Formula & Symmetry & Theory & Compression modulus [GPa] \\
\hline
orthorhombic Sr2AgAu & Pmc21 & r2SCAN meta-GGA & 37 \\